Computed values

1. SrCu5Ge2 in Immm, no. 71: r²SCAN mean Bader charge (Sr) 1.37 e, mean Bader charge (Cu) -0.11 e, mean Bader charge (Ge) -0.40 e
2. Zr5Sn3C in P63/mcm: r²SCAN mean Bader charge (Zr) 1.35 e, mean Bader charge (Sn) -1.57 e, mean Bader charge (C) -2.02 e
3. D03-ordered CrFe3: r²SCAN mean Bader charge (Cr) 0.48 e, mean Bader charge (Fe) -0.16 e
4. CsK2AgS2 in Pnnm, no. 58: r²SCAN+rVV10 mean Bader charge (Cs) 0.76 e, mean Bader charge (K) 0.80 e, mean Bader charge (Ag) 0.08 e, mean Bader charge (S) -1.22 e
5. PrH2I in R-3m, no. 166: r²SCAN+rVV10 mean Bader charge (Pr) 1.87 e, mean Bader charge (H) -0.64 e, mean Bader charge (I) -0.60 e
6. Sr11Ru4O24 in I41/a: r²SCAN mean Bader charge (Sr) 1.63 e, mean Bader charge (Ru) 2.31 e, mean Bader charge (O) -1.13 e
7. MgRu6Si5 in Immm, no. 71: r²SCAN mean Bader charge (Mg) 1.62 e, mean Bader charge (Ru) -0.89 e, mean Bader charge (Si) 0.74 e
8. La3Mg7Rh4 in C2/m, no. 12: r²SCAN mean Bader charge (La) 1.26 e, mean Bader charge (Mg) 1.29 e, mean Bader charge (Rh) -3.20 e
9. BaCu2F8 in I-4: r²SCAN mean Bader charge (Ba) 1.79 e, mean Bader charge (Cu) 1.58 e, mean Bader charge (F) -0.62 e
10. C15H14F2N2O in P21212, no. 18: r²SCAN+rVV10 mean Bader charge (C) 0.24 e, mean Bader charge (H) 0.12 e, mean Bader charge (O) -1.29 e, mean Bader charge (N) -1.29 e, mean Bader charge (F) -0.70 e
11. SrY2Ag2 in P4/mbm, no. 127: r²SCAN mean Bader charge (Sr) 1.03 e, mean Bader charge (Y) 1.37 e, mean Bader charge (Ag) -1.88 e
12. NiSbO4 in I41md, no. 109: r²SCAN+U mean Bader charge (Ni) 1.51 e, mean Bader charge (Sb) 3.10 e, mean Bader charge (O) -1.15 e
13. KZnP3O9 in R3: r²SCAN mean Bader charge (K) 0.91 e, mean Bader charge (Zn) 1.49 e, mean Bader charge (P) 3.86 e, mean Bader charge (O) -1.55 e
14. NaBeH3 in P21/c, no. 14: r²SCAN mean Bader charge (Na) 0.87 e, mean Bader charge (Be) 1.63 e, mean Bader charge (H) -0.83 e
15. CsLaMnS3 in Cmcm: r²SCAN+rVV10 mean Bader charge (Cs) 0.82 e, mean Bader charge (La) 1.90 e, mean Bader charge (Mn) 1.13 e, mean Bader charge (S) -1.28 e
16. BeO in P63/m: r²SCAN mean Bader charge (Be) 1.76 e, mean Bader charge (O) -1.76 e
17. DyAl in Pbcm, no. 57: r²SCAN mean Bader charge (Dy) 1.18 e, mean Bader charge (Al) -1.18 e
18. Sr2Pd4InSb3 in P-4m2, no. 115: r²SCAN mean Bader charge (Sr) 1.43 e, mean Bader charge (Pd) -0.71 e, mean Bader charge (In) 0.36 e, mean Bader charge (Sb) -0.12 e
19. Ac4Ti4O11 in Pm, no. 6: r²SCAN+U mean Bader charge (Ac) 2.14 e, mean Bader charge (Ti) 1.79 e, mean Bader charge (O) -1.43 e
20. PrSCl in P21/c: r²SCAN+rVV10 mean Bader charge (Pr) 2.05 e, mean Bader charge (S) -1.27 e, mean Bader charge (Cl) -0.77 e
21. Zn2FeAl3O8 in R-3m, no. 166: r²SCAN+U mean Bader charge (Zn) 1.34 e, mean Bader charge (Fe) 1.92 e, mean Bader charge (Al) 2.58 e, mean Bader charge (O) -1.54 e
22. Sr2Pd4AuSb3 in P-4m2, no. 115: r²SCAN mean Bader charge (Sr) 1.45 e, mean Bader charge (Pd) -0.57 e, mean Bader charge (Au) -0.50 e, mean Bader charge (Sb) -0.04 e
23. Cd3ZnBr8 in R-3m, no. 166: r²SCAN+rVV10 mean Bader charge (Cd) 1.08 e, mean Bader charge (Zn) 1.09 e, mean Bader charge (Br) -0.54 e
24. Rb2NaGaBi2 in Ibam: r²SCAN+rVV10 mean Bader charge (Rb) 0.72 e, mean Bader charge (Na) 0.78 e, mean Bader charge (Ga) 0.20 e, mean Bader charge (Bi) -1.20 e
25. Ca2GaGeAs in P21/m, no. 11: r²SCAN+rVV10 mean Bader charge (Ca) 1.42 e, mean Bader charge (Ga) 0.03 e, mean Bader charge (Ge) -1.27 e, mean Bader charge (As) -1.60 e
26. Fe4Ni7Rh in P-1, no. 2: r²SCAN mean Bader charge (Fe) 0.42 e, mean Bader charge (Ni) -0.16 e, mean Bader charge (Rh) -0.56 e
27. Hf6CuZn5 in Immm, no. 71: r²SCAN mean Bader charge (Hf) 1.11 e, mean Bader charge (Cu) -1.17 e, mean Bader charge (Zn) -1.09 e
28. C15H15FN4O2S2 in P-1, no. 2: r²SCAN+rVV10 mean Bader charge (C) 0.38 e, mean Bader charge (H) 0.08 e, mean Bader charge (O) -1.14 e, mean Bader charge (N) -1.03 e, mean Bader charge (S) 0.09 e, mean Bader charge (F) -0.69 e
29. strontium selenate (SrSeO4) in Cmce, no. 64: r²SCAN mean Bader charge (Sr) 1.71 e, mean Bader charge (Se) 2.99 e, mean Bader charge (O) -1.18 e
30. Sc5Pt4In in P4/mmm: r²SCAN mean Bader charge (Sc) 1.63 e, mean Bader charge (Pt) -1.76 e, mean Bader charge (In) -1.12 e
31. C8H5BrO3 in P21/c: r²SCAN+rVV10 mean Bader charge (C) 0.32 e, mean Bader charge (H) 0.22 e, mean Bader charge (O) -1.19 e, mean Bader charge (Br) -0.03 e
32. Ca2RhGa in R3m, no. 160: r²SCAN+rVV10 mean Bader charge (Ca) 1.08 e, mean Bader charge (Rh) -1.82 e, mean Bader charge (Ga) -0.33 e